Q: What does DFT-r2SCAN give for an O atom (of a hydroxyl; neighbours Ga at 1.86 Å (which has 4 O), In at 2.13 Å (5 O); H at 0.973 Å; 0.97 Å from the defect) at interstitial H (charge +1; as a hydroxyl; nearest metals Ga at 2.3 Å, Zn at 2.7 Å, In at 2.7 Å, Ga at 2.9 Å and In at 2.9 Å) in amorphous multicomponent oxide with In, Ga and Zn cations in a mole ratio of 1:3:2 (remark: not checked against measurements; a learned potential made the glass; without the cell's charged background, about 0.2 eV higher per unit of positive charge; with the core hole its sign may differ)?
A: The O 1s XPS binding energy shift (initial-state approximation) referenced to the mean of all O sites in the defect-free film is 1.15 eV and the change in the atom's initial-state O 1s binding energy on introducing the defect is 1.02 eV.

Q: What does r2SCAN+rVV10 give for the reaction O(surface) + Br2(g) → 2 Br(surface) + 1/2 O2(g) on initially bare MgO(100) with 5.7 O per nm² removed and 2 Br put in place of each (1.41 nm² supercell) (remark: not checked against measurements; a rebuilt layer, which a real surface needn't reach)?
A: The ΔEr averaged over coverage from 0 to this value is 0.58 eV.

Q: What does optB88-vdW//rev-vdW-DF2 give for the reaction Al(Me-amd)I* → Al(Me-amd)* + I* on Al/Ni-terminated NiAl(110) (Me-amd: N,N'-dimethylacetamidinate) (remark: this method puts whole depositions too far uphill)?
A: The ΔrE for separately adsorbed species is 0.13 eV.

Q: What does DFT-PBEsol give for (40-43)[1-210] symmetric tilt grain boundary in hcp Ru (remark: the same calculation in r2SCAN missed its lab check)?
A: The γGB is 1.861 J/m^2.

Q: What does HSE06 on r2SCAN geometries give for a Zn atom (neighbours O at 1.91, 1.95 and 1.98 Å; nearest metal In at 2.95 Å; 2.08 Å from the defect) at an O vacancy (charge +1; the missing O was bonded to 1 Ga and 3 Zn; nearest metals Ga at 1.8 Å, Zn at 2.1 Å, Zn at 2.9 Å, Zn at 3.1 Å and Ga at 3.3 Å) in a-InGaZnO4 (cooling rate 3 K/ps) (remark: not checked against measurements; a learned potential made the glass; it may ionize in a larger cell; the isotropic part lacks core polarization; this form is never the stable one in HSE06)?
A: The ⁶⁷Zn Fermi contact coupling constant is 41.9 MHz, the zinc-67 principal hyperfine parameter A of smallest magnitude is 38.2 MHz, the intermediate-magnitude principal value of the ⁶⁷Zn hyperfine tensor is 40.5 MHz and the largest-magnitude principal component of the zinc-67 hyperfine interaction is 46.8 MHz.

Task: estimate the transition-state theory on HSE06-D3(BJ)//r2SCAN+rVV10 result for the reaction SiH4(g) + Cl* → SiH3* + HCl(g) (exchange with a surface group; the two bonds swap partners) at a surface Ge atom on Cl-covered Ge(001)-2×1 (2.56 nm² cell) (remark: not checked against measurements).
Answer: log10 of the rate in s⁻¹ per unoccupied site for gas-phase reactant at 1 Torr crossing the barrier at 300 °C -8.7, log10 of the rate in s⁻¹ per unoccupied site for gas-phase reactant at 1 Torr crossing the barrier at 400 °C -6.9 and log10 of the rate in s⁻¹ per unoccupied site for gas-phase reactant at 1 Torr crossing the barrier at 500 °C -5.6

Q: What does DFT-PBEsol give for a single Co adatom on Si(111), with one H on each top Si atom (including any reaction with the surface) (remark: the same calculation in r2SCAN+rVV10 missed its lab check; an atom lies within the surface; it reacts with the surface, and a lower structure may well be missing)?
A: The binding energy relative to the free atom (positive = bound) is 4.63 eV.

Task: estimate the DFT-HSE06 result for a C dopant on a Si site paired with a missing O atom (C_Si–V_O) in alpha-quartz silica [P3_221] (charge +1, spin 1/2, about C1 symmetry, nucleus: O with 2 Si at 1.62 Å, 1.62 Å from the atom with the most spin, the higher in isotropic coupling's size of 2 such) (remark: this charge is never the stable one).
Answer: ¹⁷O principal hyperfine coupling constant (smallest in magnitude) -85.4 MHz, intermediate-magnitude principal value of the ¹⁷O hyperfine tensor -86.5 MHz, oxygen-17 hyperfine interaction tensor eigenvalue farthest from zero -111 MHz and core-polarisation term of the isotropic ¹⁷O HFCC 4.71 MHz

Task: estimate the transition-state theory on ωB97M-V//r2SCAN+rVV10 result for the reaction Mo(NtBu)2(NMe2)* + H2 → MoH(NtBu)(NHtBu)(NMe2)* on AlN(0001), with NH2 on three in four of the top Al atoms and NH3 on the rest, carrying the product of N-H* + Mo(NtBu)2(NMe2)2 → N-Mo(NtBu)2(NMe2)* + HNMe2 (1.00 nm² surface unit cell, gas-phase pressure of 10 Pa) (remark: not checked against measurements; the polar slab has an unscreened field; the precursor's own reaction is doubtful; the product can fall back, so it assumes a further step that takes 1 s; with estimated vibrations).
Answer: log10 of the net turnover frequency in s⁻¹ at 150 °C, neglecting competing reactions -21.8, log10 of the net turnover frequency in s⁻¹ at 250 °C, neglecting competing reactions -18.0, log10 of the net turnover frequency in s⁻¹ at 350 °C, neglecting competing reactions -17.0 and log10 of the net turnover frequency in s⁻¹ at 450 °C, neglecting competing reactions -16.2

Q: What does DFT-r2SCAN give for F on O's site in amorphous In-Ga-Zn oxide (In:Ga:Zn = 2:1:2) (charge -1, as a fluoride ion, with two electrons trapped near it, with F bonded to Ga at 1.94 Å, Zn at 2.17 Å, Ga at 2.20 Å) (remark: a learned potential made the glass; in a larger cell the conduction band may take its electrons)?
A: The maximum harmonic wavenumber ν̃_max of the defect atoms, host held fixed is 377 1/cm and the Bader partial charge on that fluorine is -0.82 e.

Task: estimate the transition-state theory on r2SCAN+rVV10 result for the reaction Si-H + HCl → Si-Cl + H2 of one molecule with one Si-H bond in hydrogenated amorphous silicon carbide (SiC:H) with 42% H (modelled as Si40C44H60) (at one 1.49 Å bond picked for a low transition state and for a low product, with the attacked Si bonded to 1 H and 3 C, and the leaving H to 1 Si) (remark: not checked against measurements; the glass is a bond-switching model; no tunnelling or back reaction).
Answer: lg A at 900 °C (prefactor A in s⁻¹, incl. ZPVE contribution) 13.3

Q: What does HSE06 on r2SCAN geometries give for an In atom (bonded to 5 O at 2.02 to 2.49 Å) in In2O3 in the amorphous state (defect-free quenched configuration #1) (remark: such values missed their lab check, which had only other elements; a learned potential made the glass)?
A: The C_Q(¹¹⁵In) is -245 MHz.

Q: What does DFT-r2SCAN give for Mn segregated at the Σ5 (310)[001] symmetric tilt grain boundary in bcc Mo (solute on the roomiest Mo site, 0.78 nm² of boundary per solute atom) (remark: this method missed its lab check)?
A: The segregation energy relative to a substitutional site in bulk Mo (negative = favorable segregation) is -0.10 eV.

Q: What does rev-vdW-DF2 with HSE06 band edges give for a Ta dopant on an Al site (Ta_Al) in ordered Sc0.125Al0.875N [Cm] (ordered alloy, Wyckoff position 2a, coordinated by 4 N at an average distance of 1.91 Å, chemical potentials referenced to the elemental phases) (remark: not checked against measurements)?
A: The formation energy with the Fermi level at midgap is 2.01 eV and the q minimizing the formation energy E_f(q) at EF = Eg/2 above the VBM is 2 e.

Q: What does ωB97X-D3(BJ) give for gaseous V(NEtMe)2⁺ (triplet, cation of: bis(ethylmethylamido)vanadium)?
A: The distance from central V to ligand N is 1.818 Å and the θ_N-V-N is 115 deg.

Task: estimate the DFT-r2SCAN result for La-doped wurtzite Ga0.75Sc0.25N with La on 12.5% of cation sites (unstressed, disorder represented by a single Ga30Sc12La6N48 quasirandom cell) (remark: the same calculation in r2SCAN+rVV10 missed its lab check).
Answer: electronic dielectric constant in the basal plane 6.18 and electronic contribution-only relative permittivity ε∞,33, 3 ∥ c 6.33

Q: What does HSE06 on r2SCAN geometries give for Sb-doped ZnO (P63mc, 2.08% of Zn sites substituted, 8.8×10²⁰ cm⁻³) (ordered doping, neutral 3m-symmetry centers, lattice parameters constrained to undoped r2SCAN values, excluding spin-orbit coupling) (remark: this method missed its lab check; another form is close in energy, and other methods may prefer it)?
A: The optical effective mass along the c axis (undoped host, rigid bands, same electron concentration) is 0.408 m0 and the m_opt,⊥c (undoped host, RBA, matched electron concentration) is 0.425 m0.

Task: estimate the PBEsol (partly with r2SCAN force constants) + T-matrix and Boltzmann transport result for a Fe interstitial (Fe_i) in aluminum arsenide (charge q = 0, 2S = 2, n_def = 1×10²⁰ cm⁻³) (remark: the same calculation in r2SCAN missed its lab check; leaves out scattering by the defect's spin or reorientation).
Answer: average inverse phonon lifetime due to defects at 0.5 THz 0.028 ns⁻¹, average inverse phonon lifetime due to defects at 1 THz 0.55 ns⁻¹, average inverse phonon lifetime due to defects at 1.5 THz 4.1 ns⁻¹, average inverse phonon lifetime due to defects at 2 THz 23 ns⁻¹, average inverse phonon lifetime due to defects at 3 THz 40 ns⁻¹ and average inverse phonon lifetime due to defects at 4 THz 60 ns⁻¹

Task: estimate the LAK on r2SCAN geometries result for an O atom (bonded to 2 In, 1 Ga and 1 Zn; 2.79 Å from the defect) at an O vacancy holding one H (charge -1; as H on metal; the missing O was bonded to 2 In and 1 Zn; nearest metals In at 1.6 Å, In at 2.1 Å, In at 2.2 Å, Zn at 2.6 Å and Zn at 3.1 Å) in amorphous multicomponent oxide with In, Ga and Zn cations in a mole ratio of 3:1:1 (remark: such values missed their lab check; a learned potential made the glass; it may ionize in a larger cell; metals trap two of the electrons, and in HSE06 such forms are almost never as stable as charge +1).
Answer: ¹⁷O quadrupolar coupling constant C_Q -2.06 MHz

Q: What does rev-vdW-DF2 give for the reaction Al(CH3CH(CH2)CH3)2I* → Al(CH3CH(CH2)CH3)2* + I* on Al-terminated θ-CuAl2(001) (remark: this method missed its lab check; the top lies below the separated reactants or products)?
A: The transition-state energy relative to the adsorbed reactant is 0.14 eV and the apparent activation energy relative to the gas-phase reactant is -1.56 eV.

Task: estimate the DFT (LDA) result for polar orthorhombic (Pca21) Hf0.5Zr0.5O2 with Sc on 6.25% of the cation sites and compensating vacancies on 1.56% of the O sites ((001) film at 0% biaxial strain, one quasi-random Hf15Zr15Sc2O63 cell) (remark: not checked against measurements).
Answer: a 5.187 Å, b 4.996 Å and c-axis lattice constant 5.024 Å

Q: What does RPBE on rescaled rev-vdW-DF2 geometries give for inward migration of F at the CoSi2(111) surface with Si termination (F areal density 2.0 nm⁻², from the energetically preferred site in the top 2.58 Å to that 2.58–5.16 Å below the surface) (remark: not checked against measurements; the thin clean slab is slightly more stable with its upper planes slid)?
A: The Ea (overall, without ZPE) is 0.56 eV.

Task: estimate the DFT-HSE06 result for V_O in a-In-Ga-Zn-O (In:Ga:Zn = 1:1:4) (Fermi level at the conduction band edge, relative to ½O2) (remark: a learned potential made the glass; not checked against measurements).
Answer: standard deviation of the defect formation energy across sites (q = +2) 0.64 eV

Task: estimate the PBE0-D3(BJ)//ωB97X-D3(BJ) result for the gas-phase dissociative ionization e⁻ + AlH2Ph → AlHPh + H⁺ + 2 e⁻ (remark: not checked against measurements).
Answer: thermochemical threshold at 0 K 17.05 eV

Task: estimate the r2SCAN-D4//ωB97X-D3(BJ) result for e + SnF4(C2H4) → F + SnF3(C2H4)+ + 2e (dissociative ionization, gas phase) (remark: not checked against measurements).
Answer: thermochemical threshold at 0 K 12.69 eV

Q: What does harmonic transition-state theory on rev-vdW-DF2 give for splitting of chemisorbed MoO2I into adsorbed MoOI and an oxygen adatom on Si-terminated MoSi2(112) with the tetragonal structure (remark: this method missed its lab check on barriers; the surface itself rearranges; only an estimate, as no saddle converged)?
A: The log10(k1/s⁻¹), forward step, T = 200 °C is 6.3, the log10(k1/s⁻¹), forward step, T = 300 °C is 7.4 and the log10(k1/s⁻¹), forward step, T = 400 °C is 8.2.

Q: What does DFT-r2SCAN give for Si on C's site next to interstitial H in C [Fd-3m] (charge -1, C3v symmetry, local vibrational mode: the highest of 2, mainly a stretch of Si-H)?
A: The fractional contribution of the defect's hydrogen atom to the kinetic energy of the mode is 0.97 and the angle between ⟨111⟩ and the displacement of the defect H atom is 1 deg.

Q: What does PBEsol (partly with r2SCAN force constants) + T-matrix give for Hf on Si's site in 4H-SiC [P63mc] (4H polytype, quasi-cubic (k) Si site, neutral) (remark: not checked against measurements; from a small supercell, whose images affect the defect strongly)?
A: The resonance frequency for phonon scattering is 3.1 THz.

Q: What does DFT-r2SCAN give for wurtzite AlN doped with Sc (25% of all cation sites), with the dopants restricted to alternating c-planes (no applied stress or strain, modeled with an Al36Sc12N48 cell) (remark: the same calculation in r2SCAN+rVV10 missed its lab check)?
A: The piezoelectric coupling coefficient kt^2 is 10.9 %.

Q: What does transition-state theory on r2SCAN+rVV10 give for the reaction [C5H4N]* + Mo(CO)6 → [C5H4N]Mo(CO)5* + CO at a full inhibitor layer of pyridine (bound by pyridine → C5H4N* + ½ H2; 4.7 per nm²), less one molecule per cell, on clean W(110) surface (1.48 nm² surface unit cell, gas-phase pressure of 10 Pa) (remark: not checked against measurements; from a constrained structure, not a true saddle; other bonds change too; the top may be a constrained point on the way into the layer; with estimated vibrations)?
A: The log10 of the first-order pre-exponential factor for reaction of the adsorbed species in s⁻¹ at 250 °C is 10.4 and the log10 of the surface reaction rate constant relative to the adsorbed state, k in s⁻¹, T = 250 °C is -2.3.

Q: What does DFT-r2SCAN give for Mg-doped layered hexagonal ZnO (50% of cation sites, layers held flat) (film constrained in plane to the (0001) net of the wurtzite phase, equibiaxial strain +1%, alloy modeled by one Zn24Mg24O48 SQS) (remark: not checked against measurements)?
A: The a is 3.287 Å and the c-axis lattice constant is 4.554 Å.

Task: estimate the r2SCAN+rVV10 result for wurtzite Al0.75Sc0.25N with Zr on 18.8% of the cation sites and compensating vacancies on 6.25% of the cation sites (stress-free, one quasi-random Al24Sc12Zr9N48 cell).
Answer: ECN of N 3.6 and average length of bonds to N 1.986 Å